Task: estimate the r2SCAN meta-GGA result for CuS4Se4Zr4 (F-43m).
Answer: average volume per atom 23 Å3/atom

Q: What does r2SCAN+U+rVV10 give for Tm3Fe5O12 (Ia-3d)?
A: The ΔEf is -2.6 eV atom⁻¹.

Task: estimate the r2SCAN meta-GGA result for the (110) surface of PaTa (P4/nmm).
Answer: workfunction 3.9 eV

Experimentally, MnO2 (P42/mnm) has a formation enthalpy of -520.3 kJ/mol (pyrolusite, 298 K).
Task: estimate the r2SCAN+rVV10 result for β-MnO2 (P42/mnm).
Answer: ΔEf -2.1 eV atom⁻¹

Task: estimate the G₀W₀@r2SCAN, with the vacuum from r2SCAN result for the (100) surface of ClF2In (C222_1).
Answer: ionization energy (G0W0) 11.53 eV and EA (G0W0) 5.90 eV

Task: estimate the r2SCAN+rVV10 result for Mg3N4W (P-43m).
Answer: ρ 5.08 g/cm³ and crystal binding energy relative to isolated atoms 5.18 eV atom⁻¹

Q: What does r2SCAN+rVV10 give for the (010) surface of Hg2MgSSe2 (Cmc2_1)?
A: The specific surface energy is 0.4 J m⁻².

Task: estimate the r2SCAN+rVV10 result for AgBaLiS4Sn (I-4) (face: (0 0 1)).
Answer: {001} Wulff area fraction 16 %

Q: What does r2SCAN meta-GGA give for La3ThN4 (Pm-3m)?
A: The ρ is 8.05 g/cm³, the energy relative to the most stable decomposition products is 41 meV per atom, the crystal binding energy relative to isolated atoms is 6.20 eV atom⁻¹ and the density of states at the Fermi energy is 0.19 per eV per atom.

Q: What does GGA-PBEsol give for B2Sb6Ti9V (P312)?
A: The ΔEf is -0.6 eV atom⁻¹.

Q: What does r2SCAN meta-GGA give for the (111) surface of GeO4Pb2 (P4_2/mbc)?
A: The specific surface energy is 0.4 J m⁻².

Task: estimate the r2SCAN+rVV10 result for AlNaSSe2SiTe (P1).
Answer: magnetic moment per atom 0.0 μB/atom